{"compound": "AlNi₁₂Ti₃", "space_group": "Im3̄m, #229", "method": "r²SCAN", "formation energy [eV per atom]": -0.46}
{"compound": "AlMgRbH₆", "space_group": "P3m1, #156", "method": "r²SCAN", "hole self-trapping energy [eV]": 0.52, "depth of the self-trapped hole's level [eV]": 2.06}